Computed values

With r²SCAN shifted to the HSE06 gap, we obtain for KLi6BiO6 in R-3m a long-wavelength refractive index of 1.83, a high-frequency dielectric constant ε∞ of 3.35, an index of refraction n for 589 nm light of 1.88, a long-wavelength birefringence of 0.033, an optical birefringence at 589 nm of 0.029 and an Abbe number (νd) of 21.
With r²SCAN shifted to the HSE06 gap, we obtain for KZr(HPO4)(PO4) in P2/c a long-wavelength refractive index of 1.60, a high-frequency dielectric constant ε∞ of 2.55, an index of refraction n for 589 nm light of 1.61, a long-wavelength birefringence of 0.022, an optical birefringence at 589 nm of 0.024 and an Abbe number (νd) of 52.
Calculations on Sr5PoSe4 in I4/m with r²SCAN+rVV10 shifted to the HSE06 gap yield a long-wavelength refractive index of 2.24, a high-frequency dielectric constant ε∞ of 5.03, an index of refraction n for 589 nm light of 2.37, a long-wavelength birefringence of 0.000, an optical birefringence at 589 nm of 0.001 and an Abbe number (νd) of 12.
With r²SCAN+rVV10 shifted to the HSE06 gap, we obtain for Rb2Ba2US6 in C2/m a long-wavelength refractive index of 2.09, a high-frequency dielectric constant ε∞ of 4.36, an index of refraction n for 589 nm light of 2.25, a long-wavelength birefringence of 0.113, an optical birefringence at 589 nm of 0.165 and a direct-transition absorption onset at α = 1 × 10⁴ cm⁻¹ of 2.76 eV.
Calculations on Mg2TiO4 in P4122 with r²SCAN shifted to the HSE06 gap yield a long-wavelength refractive index of 1.92, a high-frequency dielectric constant ε∞ of 3.70, an index of refraction n for 589 nm light of 1.97, a long-wavelength birefringence of 0.003, an optical birefringence at 589 nm of 0.003 and an Abbe number (νd) of 31. In the lab, Mg2TiO4 (cubic, Fd-3m) shows a refractive index of 1.959 (at 589 nm).
With r²SCAN shifted to the HSE06 gap + SOC, we obtain for Rb5NpS6 in C2/m a long-wavelength refractive index of 2.15, a high-frequency dielectric constant ε∞ of 4.62, an index of refraction n for 589 nm light of 2.27, a long-wavelength birefringence of 0.019, an optical birefringence at 589 nm of 0.021 and a direct-transition absorption onset at α = 1 × 10⁴ cm⁻¹ of 1.70 eV.
Calculations on C10H14Cl2N4OZn in P-1 with r²SCAN+rVV10 shifted to the HSE06 gap yield a long-wavelength refractive index of 1.72, a high-frequency dielectric constant ε∞ of 2.95, an index of refraction n for 589 nm light of 1.75, a long-wavelength birefringence of 0.234, an optical birefringence at 589 nm of 0.262 and an Abbe number (νd) of 29.
Calculations on Cs2TcI4Br2 in C2/m with r²SCAN+rVV10 shifted to the HSE06 gap yield a long-wavelength refractive index of 2.24, a high-frequency dielectric constant ε∞ of 5.00, an index of refraction n for 589 nm light of 2.84, a long-wavelength birefringence of 0.177, an optical birefringence at 589 nm of 0.933 and a direct-transition absorption onset at α = 1 × 10⁴ cm⁻¹ of 2.09 eV.
Calculations on CHKN2 in P212121 with r²SCAN+rVV10 shifted to the HSE06 gap yield a long-wavelength refractive index of 1.66, a high-frequency dielectric constant ε∞ of 2.77, an index of refraction n for 589 nm light of 1.69, a long-wavelength birefringence of 0.084, an optical birefringence at 589 nm of 0.090 and an Abbe number (νd) of 40.
With r²SCAN+U shifted to the HSE06 gap, we obtain for Ca3Cr3(PO4)4 in P-1 a long-wavelength refractive index of 1.66, a high-frequency dielectric constant ε∞ of 2.76, an index of refraction n for 589 nm light of 1.68, a long-wavelength birefringence of 0.017, an optical birefringence at 589 nm of 0.017 and an Abbe number (νd) of 61.
Calculations on CuGaAl4Se8 in P-42m with r²SCAN shifted to the HSE06 gap yield a long-wavelength refractive index of 2.43, a high-frequency dielectric constant ε∞ of 5.91, an index of refraction n for 589 nm light of 2.59, a long-wavelength birefringence of 0.066, an optical birefringence at 589 nm of 0.086 and a direct-transition absorption onset at α = 1 × 10⁴ cm⁻¹ of 2.38 eV.
With r²SCAN+rVV10 shifted to the HSE06 gap, we obtain for Tl2ZrI2Cl4 in C2/m a long-wavelength refractive index of 2.17, a high-frequency dielectric constant ε∞ of 4.71, an index of refraction n for 589 nm light of 2.29, a long-wavelength birefringence of 0.034, an optical birefringence at 589 nm of 0.047 and an Abbe number (νd) of 13.
With r²SCAN+rVV10 shifted to the HSE06 gap, we obtain for Rb3NbTe3Se in R3m a long-wavelength refractive index of 2.34, a high-frequency dielectric constant ε∞ of 5.47, an index of refraction n for 589 nm light of 2.90, a long-wavelength birefringence of 0.107, an optical birefringence at 589 nm of 0.331 and a direct-transition absorption onset at α = 1 × 10⁴ cm⁻¹ of 1.87 eV.
With r²SCAN+rVV10 shifted to the HSE06 gap, we obtain for AgPb2Cl5 in C2/c a long-wavelength refractive index of 2.13, a high-frequency dielectric constant ε∞ of 4.55, an index of refraction n for 589 nm light of 2.21, a long-wavelength birefringence of 0.054, an optical birefringence at 589 nm of 0.064 and an Abbe number (νd) of 22.
With r²SCAN+rVV10 shifted to the HSE06 gap, we obtain for CaPdCl6 in P-31c a long-wavelength refractive index of 2.11, a high-frequency dielectric constant ε∞ of 4.46, an index of refraction n for 589 nm light of 2.32, a long-wavelength birefringence of 0.031, an optical birefringence at 589 nm of 0.051 and an Abbe number (νd) of 5.3.
With r²SCAN+rVV10 shifted to the HSE06 gap, we obtain for BaCa2Sb2 in P-3m1 a long-wavelength refractive index of 2.65, a high-frequency dielectric constant ε∞ of 7.02, an index of refraction n for 589 nm light of 3.30, a long-wavelength birefringence of 0.032, an optical birefringence at 589 nm of 0.158 and a direct-transition absorption onset at α = 1 × 10⁴ cm⁻¹ of 2.16 eV.
With r²SCAN shifted to the HSE06 gap + SOC, we obtain for BiCuP2Se6 in R-3 a long-wavelength refractive index of 3.09, a high-frequency dielectric constant ε∞ of 9.57, an index of refraction n for 589 nm light of 3.92, a long-wavelength birefringence of 0.522, an optical birefringence at 589 nm of 0.956 and a direct-transition absorption onset at α = 1 × 10⁴ cm⁻¹ of 1.95 eV.
With r²SCAN+rVV10 shifted to the HSE06 gap, we obtain for C14H12BClN2O2 in C2/m a long-wavelength refractive index of 1.81, a high-frequency dielectric constant ε∞ of 3.27, an index of refraction n for 589 nm light of 1.87, a long-wavelength birefringence of 0.464, an optical birefringence at 589 nm of 0.532 and an Abbe number (νd) of 19.
Calculations on Rb2CuCl5 in I4mm with r²SCAN+rVV10 shifted to the HSE06 gap yield a long-wavelength refractive index of 2.52, a high-frequency dielectric constant ε∞ of 6.35, an index of refraction n for 589 nm light of 1.22, a long-wavelength birefringence of 0.710, an optical birefringence at 589 nm of 0.340 and a direct-transition absorption onset at α = 1 × 10⁴ cm⁻¹ of 1.33 eV.
With r²SCAN+rVV10 shifted to the HSE06 gap, we obtain for Cs2HgSe2 in Pbam a long-wavelength refractive index of 2.07, a high-frequency dielectric constant ε∞ of 4.29, an index of refraction n for 589 nm light of 2.19, a long-wavelength birefringence of 0.449, an optical birefringence at 589 nm of 0.567 and an Abbe number (νd) of 11.
With r²SCAN+rVV10 shifted to the HSE06 gap, we obtain for CsScV2S7 in C2 a long-wavelength refractive index of 2.55, a high-frequency dielectric constant ε∞ of 6.49, an index of refraction n for 589 nm light of 2.95, a long-wavelength birefringence of 0.192, an optical birefringence at 589 nm of 0.408 and a direct-transition absorption onset at α = 1 × 10⁴ cm⁻¹ of 2.42 eV.
With r²SCAN+rVV10 shifted to the HSE06 gap, we obtain for CeS2Cl2 in C2/m a long-wavelength refractive index of 2.30, a high-frequency dielectric constant ε∞ of 5.29, an index of refraction n for 589 nm light of 2.45, a long-wavelength birefringence of 0.259, an optical birefringence at 589 nm of 0.351 and a direct-transition absorption onset at α = 1 × 10⁴ cm⁻¹ of 1.74 eV.
Calculations on Fr2PtS2 in Immm with r²SCAN+rVV10 shifted to the HSE06 gap yield a long-wavelength refractive index of 2.37, a high-frequency dielectric constant ε∞ of 5.60, an index of refraction n for 589 nm light of 2.53, a long-wavelength birefringence of 0.495, an optical birefringence at 589 nm of 0.658 and a direct-transition absorption onset at α = 1 × 10⁴ cm⁻¹ of 2.72 eV.
With r²SCAN+rVV10 shifted to the HSE06 gap, we obtain for nitronium nitrate (N2O5) in P63/mmc a long-wavelength refractive index of 1.73, a high-frequency dielectric constant ε∞ of 3.00, an index of refraction n for 589 nm light of 1.77, a long-wavelength birefringence of 0.163, an optical birefringence at 589 nm of 0.169 and an Abbe number (νd) of 22.
With r²SCAN shifted to the HSE06 gap, we obtain for SrZrO3 in P4mm a long-wavelength refractive index of 1.96, a high-frequency dielectric constant ε∞ of 3.85, an index of refraction n for 589 nm light of 2.00, a long-wavelength birefringence of 0.003, an optical birefringence at 589 nm of 0.003 and an Abbe number (νd) of 39.
With r²SCAN shifted to the HSE06 gap, we obtain for NaBiHgF6 in P3 a long-wavelength refractive index of 1.74, a high-frequency dielectric constant ε∞ of 3.02, an index of refraction n for 589 nm light of 1.77, a long-wavelength birefringence of 0.007, an optical birefringence at 589 nm of 0.006 and an Abbe number (νd) of 40.
Calculations on MgV2Co3Sb3 in Cc with r²SCAN shifted to the HSE06 gap yield a long-wavelength refractive index of 4.40, a high-frequency dielectric constant ε∞ of 19.3, an index of refraction n for 589 nm light of 5.92, a long-wavelength birefringence of 0.009, an optical birefringence at 589 nm of 0.273 and a direct-transition absorption onset at α = 1 × 10⁴ cm⁻¹ of 1.57 eV.
Calculations on K3AcNp2Te6 in C2/m with r²SCAN+rVV10 shifted to the HSE06 gap yield a long-wavelength refractive index of 2.42, a high-frequency dielectric constant ε∞ of 5.85, an index of refraction n for 589 nm light of 2.84, a long-wavelength birefringence of 0.246, an optical birefringence at 589 nm of 0.752 and a direct-transition absorption onset at α = 1 × 10⁴ cm⁻¹ of 2.12 eV.
Calculations on KAlWO5 in C2/c with r²SCAN shifted to the HSE06 gap yield a long-wavelength refractive index of 2.01, a high-frequency dielectric constant ε∞ of 4.03, an index of refraction n for 589 nm light of 2.08, a long-wavelength birefringence of 0.057, an optical birefringence at 589 nm of 0.067 and an Abbe number (νd) of 20.
With r²SCAN shifted to the HSE06 gap + SOC, we obtain for CaYb(CN2)Br2 in Cm a long-wavelength refractive index of 1.96, a high-frequency dielectric constant ε∞ of 3.84, an index of refraction n for 589 nm light of 2.08, a long-wavelength birefringence of 0.239, an optical birefringence at 589 nm of 0.268 and a direct-transition absorption onset at α = 1 × 10⁴ cm⁻¹ of 2.67 eV.
Calculations on Ce(NH3)3Cl3 in P-1 with r²SCAN+rVV10 shifted to the HSE06 gap yield a long-wavelength refractive index of 1.55, a high-frequency dielectric constant ε∞ of 2.40, an index of refraction n for 589 nm light of 1.56, a long-wavelength birefringence of 0.012, an optical birefringence at 589 nm of 0.013 and an Abbe number (νd) of 74.
Calculations on Li3LuSb2 in P-3m1 with r²SCAN shifted to the HSE06 gap yield a long-wavelength refractive index of 3.50, a high-frequency dielectric constant ε∞ of 12.2, an index of refraction n for 589 nm light of 5.27, a long-wavelength birefringence of 0.036, an optical birefringence at 589 nm of 2.250 and a direct-transition absorption onset at α = 1 × 10⁴ cm⁻¹ of 1.51 eV.